Computed values

Crystal, Symmetry, Method, Electron band mass [m₀]
ordered Sn0.25Si0.75O2, Cmmm, r²SCAN, 0.37